Calculations on gaseous GeCl3(OPh)⁺ (doublet, cation of: trichloro(phenoxy)germane) with ωB97X-D3(BJ) yield a Hirshfeld charge on Ge of 0.52 e, a lowest Cl Hirshfeld atomic charge of -0.04 e, a highest Hirshfeld charge on any Cl atom of -0.02 e, a Hirshfeld charge on the phenoxo ligand of 0.59 e, a Ge Hirshfeld spin population of 0.01 and a Hirshfeld spin population ρ_spin of each Cl of 0.00.

With HSE06 hybrid DFT, we obtain for a phosphorus atom occupying an arsenic lattice site (P_As) in cubic boron monoarsenide in F-43m, cubic an only stable charge state of 0.00 e.

Calculations on a Zn atom (bonded to 4 O; 3.52 Å from the defect) at an O vacancy (charge 0; the missing O was bonded to 4 Zn; nearest metals Zn at 1.5 Å, Zn at 1.7 Å, Zn at 2.0 Å, Zn at 2.1 Å and Zn at 2.8 Å) in amorphous Ga-Zn-O with Ga:Zn = 1:5 with LAK on r²SCAN geometries (remark: such values missed their lab check; a learned potential made the glass) yield a zinc-67 quadrupolar coupling C_Q of -17.8 MHz.

Calculations on the reaction Mo((CH3)3CN)2(N(CH3)2)2* → Mo(CH3C(CH2)(CH3)N)((CH3)3CN)(N(CH3)2)2* + H* on Mo(110) precovered with 14.3 Zn per nm² (1.75 nm² cell) with r²SCAN+rVV10//rev-vdW-DF2 (remark: the same calculation in rev-vdW-DF2 missed its lab check on clean surfaces' barriers; it binds differently on the clean surface) yield a ΔETS relative to the clean surface (gas-phase reference for both) of 4.49 eV.

Calculations on the reaction HfCl4 → HfCl3* + Cl* at a full inhibitor layer of trimethylamine (bound by NMe3 → C3H8N* + ½ H2; 3.2 per nm²) on bare Ru(0001) slab (1.57 nm² cell) with r²SCAN+rVV10 (remark: the inhibitors move aside, over an unknown barrier) yield a qB(reacting Hf, TS) from Bader charge analysis of 2.15 e and a qB(reacting Cl, TS) from Bader charge analysis of -0.60 e.

Calculations on a barium atom occupying an aluminum lattice site (Ba_Al) in aluminium nitride (AlN) (charge -1, no free-carrier scattering, 1e20 defects/cm³) with HSE06 (partly with r²SCAN force constants) + T-matrix and Boltzmann transport (remark: the same calculation in r2SCAN missed its lab check on dopants that give free carriers; the defect's scattering is probably a little low; from a small supercell, whose images affect the defect strongly) yield a mode-averaged phonon-defect scattering rate at 2 THz with only the interatomic force constants (IFCs) perturbed of 1.9 ns⁻¹, a mode-averaged phonon-defect scattering rate at 3 THz with only the interatomic force constants (IFCs) perturbed of 18 ns⁻¹, a mode-averaged phonon-defect scattering rate at 4 THz with only the interatomic force constants (IFCs) perturbed of 180 ns⁻¹, a mode-averaged phonon-defect scattering rate at 6 THz with only the interatomic force constants (IFCs) perturbed of 180 ns⁻¹, a mode-averaged phonon-defect scattering rate at 8 THz with only the interatomic force constants (IFCs) perturbed of 130 ns⁻¹ and a mode-averaged phonon-defect scattering rate at 12 THz with only the interatomic force constants (IFCs) perturbed of 78 ns⁻¹.

With HSE06 hybrid DFT, we obtain for an arsenic interstitial defect (As_i) in bixbyite yttrium sesquioxide a nearest-neighbor As-O distance (charge state +5) of 1.86 Å, a nearest-neighbor As-O distance (charge state +3) of 1.78 Å, a nearest-neighbor As-O distance (charge state +1) of 2.08 Å, a nearest-neighbor As-O distance (charge state -1) of 1.95 Å and a nearest-neighbor As-Y distance (charge state -3) of 2.52 Å.

Calculations on an O atom (bonded to 2 In and 1 Ga; 3.20 Å from the defect) at interstitial H (charge -1; as H on metal; nearest metals Ga at 1.8 Å, In at 1.9 Å, Ga at 2.7 Å, Zn at 3.0 Å and In at 3.1 Å) in am-InGaZnO4 with LAK on r²SCAN geometries (remark: such values missed their lab check; a learned potential made the glass; usually not the lowest form at this charge) yield a ¹⁷O quadrupole coupling constant (C_Q) of 5.74 MHz.

Calculations on interstitial Mn in α-Si3N4 in P31c with r²SCAN with HSE06 band edges (remark: a lower state may be missing; a further charge may be stable) yield a highest stable charge state of 2 e and a lowest value of q among the stable charge states of -4 e.

With r²SCAN+rVV10, we obtain for HfO2:Ca (Pca2₁, 3.12% cation-site substitution, 1.56% of O sites vacant for charge balance) (clamped to the polar phase's (001) plane at +3% biaxial strain, in its own lowest orientation, one quasi-random Hf31CaO63 cell) (remark: not checked against measurements) a film energy relative to the polar orthorhombic phase (Pca2_1) film of -27.7 meV per formula unit.

With ωB97M-V//r²SCAN+rVV10, we obtain for EtSH adsorbed on Si0.5Ge0.5(100), with OH on each dimer's Si and H on its Ge, on alternate sides of the row (coverage 0.82 per nm², intact) (remark: not checked against measurements; one random arrangement of the alloy) a binding energy to the surface (negative if bound) of -0.53 eV.

Calculations on the Ni adatom on Si-terminated fluorite NiSi2(311) (ideal cut, lowest-energy termination) with PBEsol + transition-state theory with r²SCAN vibrations (remark: the same calculation in r2SCAN missed its lab check on pure metals' adatoms; its lowest form is Ni on Si's site plus Si adatom; a lower path may exist; a lower form of the defect may exist; this ideal face wouldn't be stable in equilibrium) yield a log10 of the defect diffusivity along [0-11] in cm²/s at 300 °C of -8.4.